Computed values

Formula  Symmetry  Case  Functional  Remark  Result
alpha-quartz silica  -  interstitial Na adjacent to C on the Si site, charge +1, C1 symmetry, local vibrational mode: the 4th highest of 5, in a phonon gap  r²SCAN  -  mode kinetic energy fraction on O at 1.36 Å from the defect's C 0.03; angle between the c axis and the displacement of the defect C atom 54 °
wurtzite GaN  P63mc  B on Ga's site next to F on N's site, charge +2, Cs symmetry, local vibrational mode: the 9th highest of 9, in a phonon gap  r²SCAN  -  kinetic energy distribution (KED) fraction for the more strongly contributing of 2 N atoms located 1.53 Å from the defect B 0.26; KE(defect B)/KE(mode) 0.20; fractional contribution to the mode's kinetic energy from the smaller contributor of 2 nitrogen atoms 1.53 Å from the defect's boron 0.18; mode kinetic energy fraction on N at 1.52 Å from the defect's B 0.18
diamond cubic Si  Fd-3m  Ga on Si's site next to N on Si's site, charge 0, C3v symmetry, local vibrational mode: the only one, 2-fold degenerate  r²SCAN  -  KE(defect N)/KE(mode) 0.78; fraction of the mode's kinetic energy on a Si atom 1.88 Å from the defect's N atom (largest fraction among 3 such atoms) 0.07; squared amplitude of the normalized mass-weighted eigenvector on a Si atom 1.88 Å from the defect N, 2nd largest of 3 such values 0.07; 3rd largest fractional contribution to the mode kinetic energy among the 3 Si neighbors 1.88 Å away from the N of the defect 0.07
4H-silicon carbide  P6_3mc  interstitial O adjacent to a C interstitial, 4H polytype, charge +2, Cs symmetry, local vibrational mode: the highest of 6 found about its light atoms, mainly a stretch of C-C  r²SCAN  further local modes may be missing  KE(defect C)/KE(mode) 0.67; squared amplitude of the mode's normalized mass-weighted eigenvector on one C atom 1.39 Å from the defect's C 0.28; angle between the c axis and the displacement of the defect C atom 13 °
monoclinic hafnia  -  N on the O site adjacent to In on the Hf site, charge +3, at a 3-fold site of O, C1 symmetry, local vibrational mode: the highest of 2  r²SCAN  -  KE(defect N)/KE(mode) 0.61; mode kinetic energy fraction on O at 1.35 Å from the defect's N 0.28; mode kinetic energy fraction on O at 1.38 Å from the defect's N 0.11